With DFT-PBEsol, we obtain for ordered Mg0.375Hg0.125Zn0.5S in P3m1 a volume of 21 Å³/atom.

Calculations on TiMo3 in P4/mmm with EAM (force field) yield a volume of 16 Å³/atom.